Formula & Space group & System & Functional & Remark & Result \\
\hline
Zr$_6$Ni$_7$Sn$_6$(031) & C222, no. 21 & - & r2SCAN & - & work function φ 4.16 eV \\
LiCu3AlSbO6 & P312 & (10-10) surface & r2SCAN & may be polar & specific surface energy 1.08 J/m² \\
trigonal Al2CoRu2Ti & P3m1, No. 156 & - & r2SCAN & the magnetic order is undecided & maximum local magnetic moment 0.42 μ_B; saturation magnetization 0.02 T; magnitude of the spin polarisation of the Fermi-level density of states 9 %; ferromagnetic stabilization energy relative to the lowest competing magnetic order 3 meV per magnetic atom \\
CdZn$_2$Sn$_3$N$_6$ & P2$_1$, no. 4 & - & HSE06 & - & calculated smallest direct band-gap energy E$_g$,dir 1.01 eV; calculated band gap including spin-orbit coupling 1.01 eV \\